Computed values

monoclinic ZnCd₂MgS₄ in Cm, monoclinic, (010) facet, t_film = 10.0 Å
functional: PET-OMAD-S+D3(BJ) (machine-learned potential)
surface energy: 0.66 J/m²

hexagonal Fe₃Mn in P-6m2, hexagonal, (11-20) facet, t_film = 3.7 Å
functional: MEAM (force field)
surface energy: 2.19 J/m²

Ge3C in P63mc, (10-10) surface, 12.5 Å film
functional: r2SCAN+rVV10
remark: doubtful: it includes the strain energy of another functional's geometry
surface energy: 0.62 J/m²

MnP-type nickel germanide, (001) facet, t_film = 5.7 Å
functional: BLYP
remark: doubtful: it includes the strain energy of another functional's geometry
surface energy: 0.97 J/m²

HfWN2 in P-6m2, (11-20) surface, 4.4 Å film
functional: PET-OMAD-S (machine-learned potential)
surface energy: 2.44 J/m²

orthorhombic BiSbSe₃ in Pnma, orthorhombic, (100) facet, t_film = 17.4 Å
functional: PBE+D3(BJ)
remark: doubtful: it includes the strain energy of another functional's geometry
surface energy: 0.36 J/m²

rhombohedral ordered In₀.₅Ga₀.₅N in R-3m, rhombohedral, (010) facet, t_film = 4.8 Å
functional: DFT (PBE)
surface energy: 1.53 J/m²

rhombohedral aluminium carbide, (11-20) facet, t_film = 8.3 Å
functional: BLYP
remark: doubtful: it includes the strain energy of another functional's geometry
surface energy: 1.63 J/m²

orthorhombic ordered K₀.₆Na₀.₄Cl in Immm, orthorhombic, (010) facet, t_film = 12.1 Å
functional: MACE-MPA-0+D3(BJ) (machine-learned potential)
surface energy: 0.24 J/m²

orthorhombic RuC₂ in Pmmn, orthorhombic, (100) facet, t_film = 3.8 Å
functional: DFT (r2SCAN)
surface energy: 3.28 J/m²

HfTiGe2 in Amm2, (010) surface, 7.6 Å film
functional: DFT-LDA
remark: doubtful: it includes the strain energy of another functional's geometry
surface energy: 2.00 J/m²

Fe3NiB2 in Fmm2, (110) surface, 7.0 Å film
functional: DFT (PBE)
remark: doubtful: it includes the strain energy of another functional's geometry
surface energy: 2.55 J/m²

chalcopyrite magnesium silicon nitride in I-42d, tetragonal, (110) facet, t_film = 8.1 Å
functional: DFT (PBEsol)
surface energy: 2.22 J/m²

NaLiAl2O4 in C2/m, (010) surface, 4.3 Å film
functional: DFT (PBE)
remark: doubtful: it includes the strain energy of another functional's geometry
surface energy: 1.84 J/m²

L10 FeNi, (110) facet, t_film = 3.5 Å
functional: DFT-LDA
remark: doubtful: it includes the strain energy of another functional's geometry
surface energy: 3.22 J/m²

orthorhombic ZnHg₂Te₃ in Imm2, orthorhombic, (010) facet, t_film = 6.9 Å
functional: PET-OMat-S (machine-learned potential)
surface energy: 0.13 J/m²